| crystal | symmetry | system | theory | remark | result |
|---|---|---|---|---|---|
| tetragonal YAuCd | #123 | - | DFT (PBEsol) | - | electronic density of states near the Fermi level (within about 0.4 eV) 0.445 states/eV per atom |
| USi2 | I41/amd | - | mTASK | - | electronic density of states near the Fermi level (within about 0.4 eV) 1.562 states/eV per atom |
| TaWCo8Cu2 | P-4m2 | 1 + 1 superlattice | DFT (r2SCAN) | doubtful: a missing or small moment may come from starting with too little spin, or none | electronic density of states near the Fermi level (within about 0.4 eV) 1.339 states/eV per atom |
| tetragonal MnIr2Co | #123 | - | vdW-DF-C09 | - | electronic density of states near the Fermi level (within about 0.4 eV) 1.089 states/eV per atom; spin polarization P close to the Fermi level 40.09 %; largest local magnetic moment (spin contribution) 2.392 μ_B |
| tetragonal Li2Cd2Ag | #83 | 1 + 1 superlattice | WC | - | electronic density of states near the Fermi level (within about 0.4 eV) 0.306 states/eV per atom |
| tetragonal Mg4Ta2Pd3Pt3 | #123 | 1 + 1 superlattice | PET-MAD-S 1.6 (machine-learned potential) | - | bulk elastic modulus 123 GPa |
| ordered InSe0.5S0.5 | - | two-dimensional crystal, two layers, parallel, S over In | DFT-LDA | doubtful | EA 4.65 eV |
| cubic CaCuBi | #216 | - | DFT-LDA | - | calculated band gap E_g 0.00 eV |
| monoclinic Y6AsPTe4 | #10 | 1 + 1 superlattice | DFT (PBEsol) | - | heat of formation -1.51 eV/atom |
| HfBiSb | P4/nmm | 1 + 1 superlattice | hybrid DFT (HSE06) | - | electronic density of states near the Fermi level (within about 0.4 eV) 0.261 states/eV per atom; Voigt–Reuss–Hill shear modulus 34.42 GPa; Young's modulus (Voigt–Reuss–Hill average) 91.07 GPa; elastic tensor component C11 132.8 GPa; elastic tensor component C13 39.74 GPa; elastic tensor component C33 163.1 GPa |
| tetragonal VZnCd2 | #123 | - | PET-OMat-S (machine-learned potential) | - | heat of formation 0.20 eV/atom |
| cubic Al2NbVO8 | #216 | 1 + 1 superlattice | DFT-LDA | doubtful | conduction-band effective mass 6.54 m_0 |